Calculated properties

Calculations on ordered In0.5Al0.5As (#160) with PBE yield an atomic volume of 26.3 Å³ per atom.